Q: What does r2SCAN+rVV10 give for Os3Te8 [R-3]?
A: The V/N is 24.6 Å³ per atom.

Q: What does r2SCAN meta-GGA give for TaNi2 [I4/mmm]?
A: The volumetric mass density is 12.80 g cm⁻³, the decomposition energy ΔEd (compound minus competing phases) is 4 meV per atom, the cohesive energy Ec is 6.07 eV atom⁻¹ and the density of states at the Fermi level is 0.39 per eV per atom.

Task: estimate the r2SCAN meta-GGA result for ordered Mg0.5Zn0.5S [I-42d].
Answer: volumetric mass density 3.03 g cm⁻³, decomposition energy ΔEd (compound minus competing phases) 27 meV per atom and cohesive energy Ec 3.58 eV atom⁻¹

Q: What does r2SCAN meta-GGA give for a (1-11) slab of Ba8Sr7Bi8MgIn8O48 [P1] (remark: may be polar)?
A: The E_surf is 1.07 J/m².

Q: What does r2SCAN meta-GGA give for a (010) slab of brownmillerite Sr2In2O5 [Ima2] (remark: with the NH3 split)?
A: The NH3 adsorption energy at a metal or metalloid cation site is -1.69 eV.

Q: What does r2SCAN+U give for monoclinic VO2 [P21/c]?
A: The shear modulus is 100 GPa and the Young's modulus of elasticity is 257 GPa.

Q: What does r2SCAN meta-GGA give for Ta2MnFe3 [P63/mmc]?
A: The net spin moment is 0.34 Bohr magnetons per atom.

Q: What does r2SCAN, against HSE06's band edges give for Mg on Bi's site in Bi2TeO6 [Cmce]?
A: The donor depth below Ec is 2.01 eV, the acceptor ionization energy is 0.83 eV and the deepest defect energy level (above the VBM or below the CBM, whichever is closer) is 0.83 eV.

Task: estimate the r2SCAN meta-GGA result for a (21-37) slab of PtCu6 [R-3m].
Answer: E_surf 1.69 J/m²

Task: estimate the r2SCAN meta-GGA result for a (001) slab of YScZn [P4/nmm] (remark: on (001), next to Y).
Answer: ΔE‡_diss(NH3*, r²SCAN) 0.73 eV, r2SCAN TS energy for NH3 dissociation relative to the gas-phase molecule and clean surface -0.078 eV and final-state energy for NH3 dissociation onto adjacent sites (r2SCAN) -2.56 eV

Q: What does HSE06 hybrid DFT give for GeAs2Te4 [R3m]?
A: The calculated minimum direct energy gap is 0.05 eV.

Q: What does r2SCAN meta-GGA give for MgIn2Te4 [I-4]?
A: The net spin moment is 0.00 Bohr magnetons per atom.

Q: What does r2SCAN+rVV10 give for AgCuMgSiTe4 [I-4]?
A: The V/N is 29.0 Å³ per atom.

Task: estimate the derived from HSE06, and from the study of self-trapping (r2SCAN, with the carrier's self-interaction removed), with any spin-orbit correction result for Ba4Nb2O9 [P63/m].
Answer: calculated conduction band minimum relative to the small hole polaron level, with any spin-orbit correction to Eg 2.76 eV

Q: What does r2SCAN meta-GGA give for Li2Cd2O3 [C2/m]?
A: The volumetric mass density is 5.77 g cm⁻³, the decomposition energy ΔEd (compound minus competing phases) is 55 meV per atom and the cohesive energy Ec is 3.49 eV atom⁻¹.

Q: What does r2SCAN meta-GGA give for a (121) slab of Zr2AlSi2 [Immm]?
A: The work function Φ is 3.82 eV.